Relaxed structures from a DFT study of Ni(acac)2 adsorbed on Al/Ni-terminated NiAl(110) precovered with 4.9 C2H5 per nm²

They can include metastable forms and reference structures, such as a clean host or a free molecule. Learned potentials proposed many of the starting structures, and made any amorphous part.

A slab (Al56C16H40Ni56), relaxed in rev-vdW-DF2 with the first 56 atoms held:
168
Lattice="14.112 0 0 -4.704 11.6418 0 0 0 25" pbc="T T F"
Ni 0 0 6
Ni 7.056 0 6
Al 4.704 0.832 6
Al 11.76 0.832 6
Ni 2.352 1.663 6
Ni 9.408 1.663 6
Al 0 2.495 6
Al 7.056 2.495 6
Ni 4.704 3.326 6
Ni 11.76 3.326 6
Al 2.352 4.158 6
Al 9.408 4.158 6
Ni 0 4.989 6
Ni 7.056 4.989 6
Al -2.352 5.821 6
Al 4.704 5.821 6
Ni 2.352 6.652 6
Ni 9.408 6.652 6
Al 0 7.484 6
Al 7.056 7.484 6
Ni -2.352 8.316 6
Ni 4.704 8.316 6
Al 2.352 9.147 6
Al 9.408 9.147 6
Ni 0 9.979 6
Ni 7.056 9.979 6
Al -2.352 10.81 6
Al 4.704 10.81 6
Ni 3.528 0 8.037
Ni 10.584 0 8.037
Al 1.176 0.832 8.037
Al 8.232 0.832 8.037
Ni 5.88 1.663 8.037
Ni 12.936 1.663 8.037
Al 3.528 2.495 8.037
Al 10.584 2.495 8.037
Ni 1.176 3.326 8.037
Ni 8.232 3.326 8.037
Al -1.176 4.158 8.037
Al 5.88 4.158 8.037
Ni 3.528 4.989 8.037
Ni 10.584 4.989 8.037
Al 1.176 5.821 8.037
Al 8.232 5.821 8.037
Ni -1.176 6.652 8.037
Ni 5.88 6.652 8.037
Al 3.528 7.484 8.037
Al 10.584 7.484 8.037
Ni 1.176 8.316 8.037
Ni 8.232 8.316 8.037
Al -1.176 9.147 8.037
Al 5.88 9.147 8.037
Ni -3.528 9.979 8.037
Ni 3.528 9.979 8.037
Al 1.176 10.81 8.037
Al 8.232 10.81 8.037
Ni 9.425 1.692 10.008
Ni 11.784 3.303 10.047
Al 2.359 4.131 10.034
Ni -0.017 4.971 10.001
Al -2.338 5.811 10.012
Al 4.713 5.782 9.994
Ni 2.364 6.646 10.013
Ni -2.311 8.321 10.038
Al -2.344 10.776 10.024
Al 4.735 10.816 10.013
Ni 9.41 11.607 10.039
Al 4.71 0.791 10.122
Al 11.805 0.826 10.065
Ni 2.404 1.654 10.109
Al -0.015 2.463 10.062
Al 7.072 2.495 10.094
Ni 4.692 3.259 10.12
Al 9.403 4.137 10.094
Ni 7.096 4.981 10.096
Ni 9.408 6.606 10.072
Al 0.034 7.472 10.082
Al 7.081 7.472 10.105
Ni 4.74 8.312 10.109
Al 2.353 9.117 10.058
Al 9.412 9.114 10.081
Ni 7.041 9.934 10.123
Ni 2.337 11.631 10.06
Ni 0.039 9.944 10.181
Ni 1.175 3.332 11.92
Ni 3.54 4.989 11.906
Ni 10.675 4.964 11.935
Ni 5.77 6.574 11.912
Ni 3.588 9.989 11.864
Ni 5.911 11.64 11.926
Al 8.326 0.811 12.047
Al 1.126 0.859 12.034
Ni 5.934 1.649 12.03
Ni -1.167 6.591 11.955
Ni -3.528 9.949 12.019
Ni -1.305 11.574 11.978
Al 10.605 2.481 12.098
Al 5.88 4.143 12.113
Al 1.178 5.767 12.078
Al 10.658 7.43 12.062
Ni 1.254 8.275 12.119
Ni 8.289 8.288 12.066
Al 8.247 10.778 12.127
Ni 12.951 1.646 12.245
Ni 8.263 3.301 12.216
Al -1.142 4.151 12.157
Al 3.489 7.426 12.162
Al -1.136 9.058 12.188
Al 1.254 10.799 12.244
Al 8.296 5.785 12.259
Al 5.866 9.145 12.43
Al 3.513 2.512 12.451
C -1.965 10.195 13.798
H 5.77 1.362 13.911
H 7.963 8.052 13.914
H -3.076 10.222 13.945
H -1.674 11.267 13.943
C 5.921 0.243 14.024
C 8.173 6.944 13.996
C 2.092 7.883 14.029
H 3.186 7.812 14.249
C 12.995 1.739 14.283
C 8.193 3.332 14.255
H 7.218 6.58 14.416
H 1.863 8.892 14.403
C 3.316 2.598 14.498
H 7.376 2.654 14.538
C 5.557 9.136 14.465
H 0.269 11.597 14.502
H 8.065 0.27 14.578
H 11.975 1.495 14.611
H -0.937 2.79 14.566
H 7.866 4.333 14.578
H 1.72 5.797 14.625
H 4.513 9.472 14.591
H 2.261 2.886 14.657
H 10.23 7.291 14.679
H 0.926 1.074 14.753
H 9.77 1.909 14.802
H 10.313 3.601 14.77
H 0.318 6.866 14.824
H 5.598 8.096 14.834
H 9.118 11.423 14.834
H 3.428 1.583 14.916
H 4.098 4.61 14.86
C 1.413 6.822 14.904
H 6.416 11.089 14.926
C 7.077 0.031 15.012
C -0.12 0.852 15.026
C 9.46 2.946 15.017
C 9.309 6.784 15.015
H -1.72 8.342 14.965
C -1.389 9.392 14.99
H -0.288 9.381 14.987
H 5.298 3.332 15.102
C 4.231 3.58 15.233
H 9.578 5.732 15.184
H 7.532 9.741 15.208
C 6.474 10.046 15.28
H 2.433 10.623 15.338
H 6.96 0.653 15.916
H -1.72 9.831 15.947
H 1.692 6.953 15.966
H 9.032 7.226 15.988
H -0.202 1.006 16.119
H 9.3 3.012 16.111
H 4.033 3.589 16.319
H 6.21 10.044 16.353

A slab (Al56C16H40Ni56), relaxed in rev-vdW-DF2 with the first 56 atoms held:
168
Lattice="14.112 0 0 -4.704 11.6418 0 0 0 25" pbc="T T F"
Ni 0 0 6
Ni 7.056 0 6
Al 4.704 0.832 6
Al 11.76 0.832 6
Ni 2.352 1.663 6
Ni 9.408 1.663 6
Al 0 2.495 6
Al 7.056 2.495 6
Ni 4.704 3.326 6
Ni 11.76 3.326 6
Al 2.352 4.158 6
Al 9.408 4.158 6
Ni 0 4.989 6
Ni 7.056 4.989 6
Al -2.352 5.821 6
Al 4.704 5.821 6
Ni 2.352 6.652 6
Ni 9.408 6.652 6
Al 0 7.484 6
Al 7.056 7.484 6
Ni -2.352 8.316 6
Ni 4.704 8.316 6
Al 2.352 9.147 6
Al 9.408 9.147 6
Ni 0 9.979 6
Ni 7.056 9.979 6
Al -2.352 10.81 6
Al 4.704 10.81 6
Ni 3.528 0 8.037
Ni 10.584 0 8.037
Al 1.176 0.832 8.037
Al 8.232 0.832 8.037
Ni 5.88 1.663 8.037
Ni 12.936 1.663 8.037
Al 3.528 2.495 8.037
Al 10.584 2.495 8.037
Ni 1.176 3.326 8.037
Ni 8.232 3.326 8.037
Al -1.176 4.158 8.037
Al 5.88 4.158 8.037
Ni 3.528 4.989 8.037
Ni 10.584 4.989 8.037
Al 1.176 5.821 8.037
Al 8.232 5.821 8.037
Ni -1.176 6.652 8.037
Ni 5.88 6.652 8.037
Al 3.528 7.484 8.037
Al 10.584 7.484 8.037
Ni 1.176 8.316 8.037
Ni 8.232 8.316 8.037
Al -1.176 9.147 8.037
Al 5.88 9.147 8.037
Ni -3.528 9.979 8.037
Ni 3.528 9.979 8.037
Al 1.176 10.81 8.037
Al 8.232 10.81 8.037
Ni 9.431 1.691 10.008
Al 2.367 4.141 10.02
Ni -0.017 4.966 9.987
Al -2.337 5.798 10.017
Al 4.717 5.785 10.004
Ni -2.315 8.312 10.036
Al -2.343 10.771 10.018
Al 4.736 10.819 10.009
Ni -4.677 11.587 10.035
Al 4.708 0.797 10.121
Al 11.811 0.816 10.062
Ni 2.398 1.654 10.135
Al -0.005 2.454 10.054
Al 7.078 2.498 10.092
Ni 4.699 3.256 10.113
Ni 11.792 3.282 10.061
Al 9.415 4.128 10.099
Ni 7.103 4.976 10.1
Ni 9.403 6.598 10.067
Ni 2.383 6.66 10.05
Al 0.031 7.467 10.067
Al 7.076 7.465 10.101
Ni 4.729 8.307 10.142
Al 2.358 9.122 10.066
Al 9.405 9.098 10.064
Ni 7.027 9.924 10.102
Ni 2.338 11.64 10.056
Ni 0.026 9.958 10.158
Ni 1.189 3.353 11.89
Ni 3.541 4.976 11.905
Ni 10.675 4.953 11.942
Ni 5.785 6.579 11.919
Ni 3.607 10.018 11.862
Ni 5.922 11.64 11.929
Al 8.332 0.817 12.047
Ni 5.939 1.659 12.022
Ni -1.158 6.597 11.952
Ni -3.541 9.923 11.983
Ni -1.329 11.578 11.969
Al 1.105 0.856 12.077
Al 10.632 2.462 12.133
Al 5.881 4.143 12.114
Al 1.164 5.758 12.071
Al 10.656 7.413 12.054
Ni 1.179 8.29 12.058
Ni 8.294 8.274 12.053
Al 8.239 10.755 12.076
Ni 12.992 1.626 12.159
Ni 8.277 3.29 12.216
Al -1.138 4.153 12.153
Al -1.159 9.064 12.174
Al 1.242 10.812 12.213
Al 8.3 5.773 12.267
Al 3.505 7.42 12.27
Al 3.51 2.508 12.456
Al 5.882 9.152 12.454
C -1.973 10.151 13.813
H 5.779 1.348 13.884
H 7.981 8.027 13.906
H 1.378 8.423 13.907
H -3.087 10.147 13.938
C 5.888 0.224 14.003
C -0.228 1.095 14.011
C 8.173 6.919 14.005
C 2.414 7.965 13.985
H -1.704 11.225 13.966
H 0.866 0.887 14.164
C 8.21 3.286 14.258
H 13.429 0.152 14.357
H 7.211 6.574 14.426
H 3.002 8.804 14.379
C 3.297 2.524 14.504
H 7.409 2.586 14.53
C 5.697 9.221 14.505
H 0.215 11.614 14.458
H 8.016 0.149 14.606
H 7.855 4.278 14.581
H 2.274 2.909 14.66
H 1.741 5.983 14.687
H 10.246 7.205 14.676
H 4.687 9.626 14.678
H 9.831 1.908 14.811
H -0.088 3.156 14.756
H 10.309 3.619 14.809
H 3.302 1.49 14.893
H 4.313 4.419 14.9
H 5.692 8.189 14.898
H -1.648 8.278 14.936
H 6.63 11.146 14.925
C -0.578 2.204 15.012
H 12.451 2.386 15.035
C 9.477 2.931 15.035
C 2.334 6.847 15.034
C 9.301 6.758 15.032
C -1.387 9.346 15
H -0.288 9.407 15.03
C 2.304 11.617 15.022
H 7.743 9.772 15.11
H 5.321 2.999 15.213
H 9.521 5.703 15.248
C 4.292 3.386 15.284
H 3.335 6.461 15.279
C 6.698 10.096 15.26
H 2.288 10.572 15.37
H 6.903 0.622 15.91
H -0.261 1.921 16.032
H 1.871 7.208 15.969
H 9.044 7.254 15.984
H -1.77 9.736 15.959
H 9.296 2.977 16.126
H 6.513 10.085 16.349
H 4.039 3.436 16.357

A slab (Al56C16H40Ni56), relaxed in rev-vdW-DF2 with the first 56 atoms held:
168
Lattice="14.112 0 0 -4.704 11.6418 0 0 0 25" pbc="T T F"
Ni 0 0 6
Ni 7.056 0 6
Al 4.704 0.832 6
Al 11.76 0.832 6
Ni 2.352 1.663 6
Ni 9.408 1.663 6
Al 0 2.495 6
Al 7.056 2.495 6
Ni 4.704 3.326 6
Ni 11.76 3.326 6
Al 2.352 4.158 6
Al 9.408 4.158 6
Ni 0 4.989 6
Ni 7.056 4.989 6
Al -2.352 5.821 6
Al 4.704 5.821 6
Ni 2.352 6.652 6
Ni 9.408 6.652 6
Al 0 7.484 6
Al 7.056 7.484 6
Ni -2.352 8.316 6
Ni 4.704 8.316 6
Al 2.352 9.147 6
Al 9.408 9.147 6
Ni 0 9.979 6
Ni 7.056 9.979 6
Al -2.352 10.81 6
Al 4.704 10.81 6
Ni 3.528 0 8.037
Ni 10.584 0 8.037
Al 1.176 0.832 8.037
Al 8.232 0.832 8.037
Ni 5.88 1.663 8.037
Ni 12.936 1.663 8.037
Al 3.528 2.495 8.037
Al 10.584 2.495 8.037
Ni 1.176 3.326 8.037
Ni 8.232 3.326 8.037
Al -1.176 4.158 8.037
Al 5.88 4.158 8.037
Ni 3.528 4.989 8.037
Ni 10.584 4.989 8.037
Al 1.176 5.821 8.037
Al 8.232 5.821 8.037
Ni -1.176 6.652 8.037
Ni 5.88 6.652 8.037
Al 3.528 7.484 8.037
Al 10.584 7.484 8.037
Ni 1.176 8.316 8.037
Ni 8.232 8.316 8.037
Al -1.176 9.147 8.037
Al 5.88 9.147 8.037
Ni -3.528 9.979 8.037
Ni 3.528 9.979 8.037
Al 1.176 10.81 8.037
Al 8.232 10.81 8.037
Ni 9.437 1.68 10.008
Al 2.359 4.157 10.032
Ni -0.02 4.981 10.003
Ni 7.067 4.964 10.033
Al 4.707 5.795 10.008
Al 11.75 5.791 10.018
Ni 9.394 6.639 10.031
Ni 2.33 6.671 10.02
Al -2.34 10.771 10.025
Al 4.725 10.795 10.045
Ni -4.67 11.589 10.043
Al 4.749 0.818 10.059
Al 11.814 0.832 10.053
Ni 2.388 1.678 10.092
Al -0.008 2.46 10.061
Al 7.08 2.489 10.097
Ni 4.689 3.273 10.116
Ni 11.781 3.291 10.068
Al 9.401 4.13 10.091
Al 0.018 7.488 10.095
Al 7.088 7.479 10.101
Ni -2.323 8.308 10.09
Ni 4.754 8.306 10.087
Al 2.365 9.131 10.116
Al 9.409 9.105 10.09
Ni 7.04 9.94 10.095
Ni 2.366 11.598 10.114
Ni 0.02 9.959 10.196
Ni 3.483 0.02 11.868
Ni 10.663 0.026 11.922
Ni 1.173 3.365 11.905
Ni 3.536 4.984 11.932
Ni -1.207 6.57 11.93
Ni 5.862 6.56 11.931
Al 8.328 0.849 12.04
Ni 5.907 1.646 12.022
Ni 10.625 4.958 11.973
Ni -3.495 9.965 12.001
Ni 3.627 9.959 12.018
Al 1.154 0.847 12.088
Al 10.629 2.467 12.148
Al 5.88 4.141 12.126
Al 1.174 5.785 12.115
Al 8.241 5.79 12.105
Al 3.535 7.398 12.073
Al 10.59 7.389 12.088
Al 8.251 10.781 12.06
Ni 13.016 1.624 12.176
Ni 8.26 3.316 12.243
Al -1.162 4.149 12.162
Ni 1.207 8.258 12.198
Ni 8.288 8.297 12.24
Al 5.929 9.047 12.286
Al -1.164 9.055 12.277
Al 1.255 10.779 12.26
Al 3.487 2.525 12.463
H 5.63 1.386 13.857
H -3.21 10.125 13.87
H 3.852 10.086 13.863
C 5.794 0.271 13.997
C -0.303 1.058 14.045
C 4.875 9.614 13.998
C -2.188 9.651 14.004
H 0.783 0.832 14.213
C 1.227 8.316 14.241
C 8.09 3.476 14.271
C 8.284 8.512 14.271
H 13.33 0.117 14.376
H -1.615 10.5 14.419
H 5.443 10.467 14.41
H 0.116 11.62 14.423
C 3.218 2.504 14.502
H 7.585 4.418 14.537
H 2.175 8.796 14.518
H 9.202 9.055 14.538
H 7.395 2.676 14.56
H 2.166 2.811 14.641
H 0.44 9.015 14.57
H 7.456 9.172 14.579
H 7.877 0.438 14.705
H 4.191 7.621 14.665
H -2.902 7.678 14.685
H -0.15 3.111 14.8
H 10.11 4.143 14.806
H 1.911 6.303 14.795
H 0.145 6.483 14.79
H 7.289 6.647 14.843
H 3.292 1.469 14.879
H 9.879 2.385 14.915
H 9.062 6.544 14.854
C -0.665 2.168 15.04
H 12.367 2.373 15.032
H 4.028 4.484 14.954
C 1.089 7.006 15.018
C 6.882 0.125 15.069
C 9.383 3.359 15.073
C 8.209 7.21 15.068
C -2.34 8.548 15.065
C 4.723 8.508 15.054
H 5.196 3.175 15.192
C 4.13 3.441 15.298
H 5.702 8.149 15.4
H -1.363 8.164 15.387
H 2.271 10.725 15.409
H 4.167 8.867 15.937
H 6.654 0.744 15.955
H -2.869 8.919 15.96
H -0.382 1.877 16.068
H 1.112 7.191 16.109
H 9.176 3.447 16.157
H 8.219 7.411 16.157
H 3.898 3.42 16.377

A slab (Al56C16H40Ni56), relaxed in rev-vdW-DF2 with the first 56 atoms held:
168
Lattice="14.112 0 0 -4.704 11.6418 0 0 0 25" pbc="T T F"
Ni 0 0 6
Ni 7.056 0 6
Al 4.704 0.832 6
Al 11.76 0.832 6
Ni 2.352 1.663 6
Ni 9.408 1.663 6
Al 0 2.495 6
Al 7.056 2.495 6
Ni 4.704 3.326 6
Ni 11.76 3.326 6
Al 2.352 4.158 6
Al 9.408 4.158 6
Ni 0 4.989 6
Ni 7.056 4.989 6
Al -2.352 5.821 6
Al 4.704 5.821 6
Ni 2.352 6.652 6
Ni 9.408 6.652 6
Al 0 7.484 6
Al 7.056 7.484 6
Ni -2.352 8.316 6
Ni 4.704 8.316 6
Al 2.352 9.147 6
Al 9.408 9.147 6
Ni 0 9.979 6
Ni 7.056 9.979 6
Al -2.352 10.81 6
Al 4.704 10.81 6
Ni 3.528 0 8.037
Ni 10.584 0 8.037
Al 1.176 0.832 8.037
Al 8.232 0.832 8.037
Ni 5.88 1.663 8.037
Ni 12.936 1.663 8.037
Al 3.528 2.495 8.037
Al 10.584 2.495 8.037
Ni 1.176 3.326 8.037
Ni 8.232 3.326 8.037
Al -1.176 4.158 8.037
Al 5.88 4.158 8.037
Ni 3.528 4.989 8.037
Ni 10.584 4.989 8.037
Al 1.176 5.821 8.037
Al 8.232 5.821 8.037
Ni -1.176 6.652 8.037
Ni 5.88 6.652 8.037
Al 3.528 7.484 8.037
Al 10.584 7.484 8.037
Ni 1.176 8.316 8.037
Ni 8.232 8.316 8.037
Al -1.176 9.147 8.037
Al 5.88 9.147 8.037
Ni -3.528 9.979 8.037
Ni 3.528 9.979 8.037
Al 1.176 10.81 8.037
Al 8.232 10.81 8.037
Ni 9.427 1.693 10.008
Al 2.368 4.138 10.023
Ni -0.017 4.977 9.996
Al -2.34 5.8 10.014
Al 4.717 5.782 9.996
Ni 2.368 6.651 10.014
Ni -2.311 8.315 10.038
Al -2.336 10.771 10.02
Al 4.733 10.819 10.014
Ni -4.675 11.589 10.037
Al 4.707 0.794 10.129
Al 11.81 0.817 10.061
Ni 2.398 1.652 10.136
Al -0.005 2.459 10.055
Al 7.074 2.497 10.096
Ni 4.694 3.258 10.124
Ni 11.793 3.285 10.064
Al 9.412 4.13 10.099
Ni 7.1 4.978 10.102
Ni 9.402 6.601 10.069
Al 0.035 7.476 10.08
Al 7.077 7.465 10.103
Ni 4.738 8.312 10.107
Al 2.353 9.12 10.058
Al 9.408 9.1 10.069
Ni 7.028 9.924 10.104
Ni 2.335 11.634 10.061
Ni 0.04 9.949 10.184
Ni 1.184 3.367 11.896
Ni 3.539 4.993 11.908
Ni 10.671 4.959 11.943
Ni -1.168 6.596 11.949
Ni 5.771 6.58 11.917
Ni 3.586 9.991 11.864
Ni 5.919 11.64 11.928
Al 8.331 0.814 12.046
Ni 5.938 1.655 12.033
Ni -3.533 9.931 11.988
Ni -1.33 11.573 11.983
Al 1.103 0.864 12.075
Al 10.625 2.466 12.131
Al 5.88 4.145 12.118
Al 1.177 5.781 12.075
Al 10.655 7.422 12.058
Ni 1.254 8.281 12.12
Ni 8.283 8.282 12.063
Al 8.237 10.758 12.078
Ni 12.987 1.63 12.159
Ni 8.273 3.301 12.22
Al -1.143 4.157 12.155
Al 3.491 7.431 12.166
Al -1.138 9.059 12.187
Al 1.251 10.804 12.242
Al 8.296 5.784 12.268
Al 3.505 2.515 12.45
Al 5.862 9.148 12.438
C -1.978 10.189 13.799
H 5.765 1.364 13.912
H 7.96 8.056 13.913
H -3.092 10.198 13.932
H -1.697 11.263 13.948
C 5.921 0.245 14.022
C -0.261 1.097 14.017
C 8.167 6.948 14.003
C 2.09 7.892 14.033
H 0.826 0.861 14.175
C 8.199 3.329 14.262
H 3.183 7.826 14.256
H 13.37 0.167 14.362
H 7.21 6.588 14.422
H 1.855 8.9 14.405
C 3.298 2.539 14.497
H 7.393 2.636 14.54
C 5.58 9.186 14.476
H 0.27 11.594 14.499
H 8.064 0.284 14.576
H 7.849 4.325 14.58
H 1.721 5.805 14.625
H 4.53 9.497 14.612
H 2.235 2.785 14.668
H 10.232 7.268 14.678
H 9.818 1.951 14.819
H -0.075 3.157 14.754
H 10.298 3.66 14.806
H 0.316 6.871 14.821
H 3.451 1.523 14.9
H 4.016 4.571 14.881
C 1.411 6.829 14.905
H 5.656 8.158 14.872
H 6.384 11.177 14.879
C 7.078 0.034 15.008
C -0.589 2.218 15.012
H 12.444 2.428 15.027
C 9.466 2.975 15.038
C 9.298 6.795 15.027
H -1.723 8.336 14.962
C -1.4 9.388 14.992
H -0.3 9.387 14.992
H 5.254 3.329 15.113
C 4.18 3.543 15.245
H 9.541 5.742 15.229
H 7.552 9.869 15.162
C 6.486 10.143 15.254
H 2.442 10.625 15.327
H 6.956 0.649 15.917
H -1.737 9.821 15.949
H -0.286 1.932 16.035
H 1.685 6.959 15.968
H 9.031 7.272 15.987
H 9.288 3.027 16.13
H 3.98 3.536 16.331
H 6.247 10.155 16.332

A slab (Al56C26H54Ni57O4, net moment 1.3 μB), relaxed in rev-vdW-DF2 with the first 56 atoms held:
197
Lattice="14.112 0 0 -4.704 11.6418 0 0 0 27.5" pbc="T T F"
Ni 0 0 6
Ni 7.056 0 6
Al 4.704 0.832 6
Al 11.76 0.832 6
Ni 2.352 1.663 6
Ni 9.408 1.663 6
Al 0 2.495 6
Al 7.056 2.495 6
Ni 4.704 3.326 6
Ni 11.76 3.326 6
Al 2.352 4.158 6
Al 9.408 4.158 6
Ni 0 4.989 6
Ni 7.056 4.989 6
Al -2.352 5.821 6
Al 4.704 5.821 6
Ni 2.352 6.652 6
Ni 9.408 6.652 6
Al 0 7.484 6
Al 7.056 7.484 6
Ni -2.352 8.316 6
Ni 4.704 8.316 6
Al 2.352 9.147 6
Al 9.408 9.147 6
Ni 0 9.979 6
Ni 7.056 9.979 6
Al -2.352 10.81 6
Al 4.704 10.81 6
Ni 3.528 0 8.037
Ni 10.584 0 8.037
Al 1.176 0.832 8.037
Al 8.232 0.832 8.037
Ni 5.88 1.663 8.037
Ni 12.936 1.663 8.037
Al 3.528 2.495 8.037
Al 10.584 2.495 8.037
Ni 1.176 3.326 8.037
Ni 8.232 3.326 8.037
Al -1.176 4.158 8.037
Al 5.88 4.158 8.037
Ni 3.528 4.989 8.037
Ni 10.584 4.989 8.037
Al 1.176 5.821 8.037
Al 8.232 5.821 8.037
Ni -1.176 6.652 8.037
Ni 5.88 6.652 8.037
Al 3.528 7.484 8.037
Al 10.584 7.484 8.037
Ni 1.176 8.316 8.037
Ni 8.232 8.316 8.037
Al -1.176 9.147 8.037
Al 5.88 9.147 8.037
Ni -3.528 9.979 8.037
Ni 3.528 9.979 8.037
Al 1.176 10.81 8.037
Al 8.232 10.81 8.037
Ni 0.046 0.006 10.005
Ni 7.062 0.004 10.033
Al 4.668 0.804 10.009
Al 11.78 0.828 10.028
Al 0.011 2.487 10.005
Ni -0.026 4.968 10.017
Ni 7.028 4.955 10.002
Al -2.339 5.812 10.046
Al 0.006 7.465 10.039
Al 7.062 7.484 10.041
Ni -0.041 9.946 10.019
Al -2.334 10.822 10.017
Al 4.707 10.803 10.048
Ni 2.338 1.671 10.132
Al 7.063 2.491 10.05
Ni 4.699 3.306 10.109
Ni 11.755 3.309 10.121
Al 9.402 4.133 10.056
Al 2.366 4.154 10.056
Al 4.695 5.821 10.063
Ni 2.411 6.674 10.108
Ni 9.472 6.664 10.053
Al 2.374 9.143 10.063
Al 9.441 9.157 10.069
Ni 7.05 9.925 10.108
Ni 9.422 1.657 10.175
Ni -2.312 8.323 10.154
Ni 4.709 8.334 10.236
Ni 5.802 1.591 11.864
Ni 13.034 1.682 11.908
Ni 1.098 3.283 11.933
Ni 5.884 6.642 11.932
Ni 1.154 8.298 11.925
Ni 5.969 11.594 11.886
Ni 8.22 3.303 12.026
Ni 3.568 4.973 12.015
Ni 10.551 4.962 11.95
Al 1.154 5.813 12.018
Al 8.224 5.803 11.965
Ni -1.168 6.697 11.995
Ni 8.231 8.283 11.969
Ni 3.541 9.995 11.982
Ni -3.385 10.123 11.967
Al 1.107 10.791 12.017
Ni -1.217 11.626 11.995
Al 8.32 10.84 12.056
Al 8.175 0.797 12.171
Al -1.148 4.155 12.178
Al 5.913 4.175 12.177
Al 10.56 7.554 12.166
Al 3.53 2.435 12.256
Al 10.581 2.465 12.297
Al 3.53 7.444 12.451
Al -1.106 9.132 12.469
Al 5.956 9.139 12.517
Al 1.143 0.848 12.555
C -2.067 5.315 13.682
H 10.905 5.342 13.692
H -1.813 6.421 13.744
H 3.296 4.748 13.8
H 8.466 8.272 13.767
H 3.618 10.182 13.776
H 7.998 3.259 13.852
C 3.032 3.641 13.881
C 6.908 3.58 13.917
C 9.547 7.943 13.916
C 3.532 11.308 13.913
H 1.93 3.678 14.006
H 10.838 0.713 14.172
C 10.898 1.817 14.218
H 10.011 8.88 14.246
Ni -2.198 10.808 14.197
H 6.422 2.659 14.274
H 11.97 1.978 14.421
C 2.933 7.771 14.411
H 1.895 8.15 14.366
O -0.953 9.22 14.373
H 4.5 11.522 14.385
O 1.225 0.694 14.468
H 1.407 11.312 14.505
H 7.178 5.654 14.592
C 6.185 9.053 14.579
H 6.477 8 14.748
H 3.525 8.634 14.743
H -0.044 2.797 14.804
H 9.322 5.924 14.813
H 8.11 10.142 14.78
H 0.114 6.931 14.858
C 2.406 11.513 14.929
C 6.836 4.684 14.983
H 5.193 9.156 15.041
H 4.73 2.987 15.121
H 12.162 3.688 15.129
C -1.697 4.745 15.057
C 9.535 6.966 15.096
C 3.649 3.15 15.197
H -0.621 4.851 15.249
H 7.083 0.909 15.294
H 8.986 1.971 15.266
H 5.8 4.838 15.317
H 2.34 5.85 15.29
C 7.151 9.995 15.306
C 10.018 2.338 15.357
H 9.96 3.438 15.373
H 6.716 10.995 15.444
H 3.226 2.183 15.484
H 4.067 6.224 15.457
C 3.059 6.667 15.457
C -0.409 8.896 15.527
O 3.661 0.112 15.591
C 0.715 1.008 15.639
H 10.517 6.986 15.593
C 0.283 2.425 15.784
C -0.231 7.44 15.77
O -3.109 9.833 15.8
H 2.528 10.849 15.803
H 7.445 4.441 15.873
H 11.871 5.261 15.868
H 8.782 7.255 15.851
H 3.476 3.873 16.017
H -1.219 7.03 16.029
H 1.137 3.045 16.103
H 10.389 2.012 16.347
H 7.402 9.616 16.314
H -0.519 2.534 16.525
H 2.876 7.056 16.476
C -0.079 9.802 16.517
C -0.37 11.193 16.495
H 0.457 7.238 16.599
C 0.587 0.137 16.704
C -3.71 10.417 16.739
H 5.367 1.285 17.215
H 0.423 9.401 17.398
C 4.818 0.426 17.629
H 0.12 0.545 17.601
H 9.423 8.783 17.718
C 10.116 9.598 17.977
H 3.947 0.83 18.169
H -3.06 9.13 18.32
H 0.759 11.529 18.334
H 9.68 10.192 18.789
